| Formula | System | Theory | Remark | Result |
|---|---|---|---|---|
| clean C54-TiSi2(001) | Ti atom (bonded to 4 F, and to 2 Si of the surface) of intact adsorbed TiF4, coverage = 0.64/nm2 | r²SCAN ΔSCF on r²SCAN+rVV10 geometries | its lab check passed, but had no case like this; the thin slab distorts; the surface is metastable, as it has a lower form; its calibration, in a metal, may not carry over; less sure for a transition metal in a compound | Ti 2p3/2 binding energy (referenced to the Fermi level, calibrated to one measured line) 455.59 eV |
| indium gallium oxide (amorphous, 3 In per 1 Ga) | O atom (neighbours Ga at 1.85 Å (which has 4 O), In at 2.14 Å (5 O), In at 2.18 Å (5 O); 2.61 Å from the defect) at an O vacancy (charge 0; the missing O was bonded to 3 In and 1 Ga; nearest metals In at 1.5 Å, In at 2.4 Å, Ga at 2.5 Å, In at 2.6 Å and In at 2.8 Å) | LAK on r²SCAN geometries | such values missed their lab check; a learned potential made the glass; it may ionize in a larger cell; includes a lasting rearrangement of the glass | C_Q (e²qQ/h) of ¹⁷O 4.64 MHz; electric-field-gradient (EFG) asymmetry η 0.41 |
| fluorinated wurtzite ZnO(10-10) with 11.9 F per nm² | Cl atom (bonded to 2 Zn of the surface) of reacted HCl (split into Cl (on Zn) and H (on O)), coverage = 0.75/nm2 | r²SCAN ΔSCF on r²SCAN+rVV10 geometries | its lab check passed, but had no case like this; the surface is metastable, as it has a lower form; other products may be lower | E_B(Cl 2p3/2) (adsorbate-free surface E_vac = 0, calibrated to one experimental line) 205.72 eV |
| loss of one H atom from adsorbed CH3CH2OH to the Rh(111) surface, leaving CH2CH2OH* and H*, at a CH2CHCH2 precoverage of 3.0 per nm² | A = 1.01 nm² | RPBE//rev-vdW-DF2 | any barrier to entering the layer is left out | TS energy vs. gas-phase reactant 1.79 eV |